Computed values

With r2SCAN+SOC, we obtain for the (001) surface plane of monoclinic ZnTlCl₃ (C2/m) (19.4 Å thick) (remark: doubtful: it includes the strain energy of another functional's geometry) a surface energy σ of 0.06 J/m2.
With vdW-DF3-opt1, we obtain for the (010) surface of La2RhSn4 (Amm2) (11.5 Å film) (remark: doubtful: it includes the strain energy of another functional's geometry) a surface energy σ of 1.21 J/m2.
Calculations on Mg3LaY2Ir3 (Amm2) with PET-OMat-S (machine-learned potential) yield a volume of 21.3 A^3/atom.
With LDA, we obtain for the (112̄0) surface plane of trigonal Al₂InNAs₂ (P3m1) (7.7 Å thick) (remark: doubtful: it includes the strain energy of another functional's geometry) a surface energy σ of 0.77 J/m2.
Calculations on ScBN2 (C2/m) with rev-vdW-DF2 yield a density of electronic states g(E) within roughly 0.2 eV on either side of the Fermi level of 0.106 states/eV per atom.
Calculations on orthorhombic PtWCr₂ (Ama2) with GGA-PBEsol yield a ρ of 14.89 g/cm³, a nearest-neighbor distance averaged over all atoms of 2.428 Å, a unit-cell parameter a of 4.716 Å, a lattice parameter b of 6.780 Å, a unit-cell edge length c of 6.740 Å and an average bond length from Cr to its 14 closest atoms of 2.763 Å.
Calculations on the (0001) surface plane of rhombohedral Pt₆Y₂P (R3̄m) (17.0 Å thick) with HSE03 yield a theoretical band-gap energy of 0.00 eV.
Calculations on a neutral Li interstitial in Pb5CdS3Se3 (Pmm2) (24-atom cell, from the pure elements) with r2SCAN+rVV10 (remark: doubtful: it includes the strain energy of another functional's geometry) yield a formation energy E_f of -0.19 eV.
With LDA, we obtain for a substitutional W impurity at the Pt site (WPt) in damiaoite (In₂Pt) (1-in-8 replacement) a density of electronic states g(E) within roughly 0.4 eV on either side of the Fermi level of 0.464 states/eV per atom.
With r²SCAN, we obtain for orthorhombic Al₉Nb₂Ti (Fmmm) a unit-cell parameter a of 5.419 Å, a lattice parameter b of 8.582 Å and a unit-cell edge length c of 16.24 Å.
With r²SCAN, we obtain for cubic FeTl₂LiF₆ (Fm3̄m) a unit-cell parameter a of 8.238 Å. When it is measured, a = 8.329 Å (cubic elpasolite, high-pressure form).
Calculations on a substitutional Au impurity at the Ir site (AuIr) (next to 4 In and 8 Ir) in tetragonal AlInIr₆ (P4/mmm) (1-in-24 replacement) with r2SCAN-L (remark: doubtful: it includes the strain energy of another functional's geometry) yield a substitutional energy of 0.21 eV.
With r²SCAN, we obtain for triclinic SnAu₂SrSe₃S (P1) a me* of 0.44 mₑ.
With HISS, we obtain for monoclinic SiO₂ (C2/c) a theoretical largest spacing between adjacent energy levels near the Fermi level of 8.728 eV and a theoretical occupied-unoccupied gap of 8.728 eV. Experimentally, SiO2 (phase not stated) has a band gap of 9.0 eV (300 K).
Calculations on trigonal Sn₂GeSSe₅ (P3m1) with r2SCAN+rVV10 yield a theoretical largest spacing between adjacent energy levels near the Fermi level of 0.233 eV and a theoretical occupied-unoccupied gap of 0.233 eV.
With GGA-PBEsol, we obtain for the (110) surface plane of tetragonal Ru₅NbTi₄ (P4/mmm) (8.7 Å thick) a density of electronic states g(E) within roughly 0.2 eV on either side of the Fermi level of 0.707 states/eV per atom.
With rev-vdW-DF2, we obtain for Hg2Zn3Se4Te (R3m) (remark: doubtful: it includes the strain energy of another functional's geometry) a formation energy from the elements of -0.38 eV atom⁻¹.
With r²SCAN, we obtain for trigonal Pt₂LaSrP₂ (P3̄m1) a density of electronic states g(E) within roughly 0.2 eV on either side of the Fermi level of 0.195 states/eV per atom.
Calculations on monoclinic Pt₃S₃TeSe₂ (Cm) with r2SCAN+D3(BJ) yield a polycrystalline transverse sound velocity of 1.935 km s⁻¹ and a Debye temperature derived from elastic moduli of 231.5 K.
Calculations on SrAsO3 (C2/m) with HSE12s yield a hole effective mass (harmonic mean over directions) of 0.577 mₑ.
Calculations on orthorhombic CuSrO₂ (Cmmm) with r²SCAN yield a bulk modulus B0 of 124 GPa.
Calculations on cubic NiRuSc₂ (Fm3̄m) with GGA-PBEsol yield a min. optical phonon freq. at Γ (imag. as negative) of 161.9 1/cm.
With GGA-PBEsol, we obtain for ZrTi3O8 (Cm) a formation energy from the elements of -3.22 eV atom⁻¹.
Calculations on triclinic Zn₂Sn₂PBi₂Sb (P1) with GGA-PBEsol yield an average bond length from Bi to its 4 closest atoms of 2.819 Å.
With TM, we obtain for a substitutional Fe impurity at the Mn site (FeMn) in trigonal Bi₂Mn₂Ca (P3̄m1) (1-in-12 replacement) (remark: doubtful: the moment doesn't fit the electron count, so bands are partly filled on this k-mesh) a net magnetic moment of the simulation cell (spin only) of 7.33 μ_B and a largest local spin magnetic moment μ_spin of 4.082 μ_B.
Calculations on the (100) surface of Pb5Se2Te3 (I4/mmm) (8.9 Å film) with PET-OMat-S (machine-learned potential) yield a surface energy σ of 0.18 J/m2.
With HSE, we obtain for the (010) surface plane of orthorhombic ZrCaO₃ (Cmcm) (15.5 Å thick) a theoretical band-gap energy of 2.67 eV.
Calculations on the (110) surface plane of orthorhombic AgAu (Pmma) (12.2 Å thick) with r2SCAN+SOC yield a surface energy σ of 1.12 J/m2.
Calculations on monoclinic W₃Lu₂O₁₂ (C2/c) with r²SCAN yield a strong-absorption onset (α = 10 μm⁻¹) of 4.383 eV, a reflectance at 589 nm of 14.53 %, an index of refraction at 589 nm of 2.232, a k (589 nm) of 0.000, an index of refraction at 193 nm of 2.069 and a k (193 nm) of 1.017.
Calculations on orthorhombic RhTa (Pmma) with WC yield a theoretical band-gap energy of 0.00 eV. In experiments on RhTa (phase not stated), the band gap is 0 eV (a metal, no gap).
With r²SCAN, we obtain for the (010) surface plane of orthorhombic In₂Pd (Fddd) (12.3 Å thick) a density of electronic states g(E) within roughly 0.2 eV on either side of the Fermi level of 0.416 states/eV per atom.
Calculations on the (112̄0) surface plane of rhombohedral Hg₃CdTe₄ (R3m) (9.2 Å thick) with HSE (remark: doubtful: the cells may differ in a second way, such as a distortion that only some of them made, so their differences needn't come from the stated change) yield an electron affinity (EA) of 3.96 eV.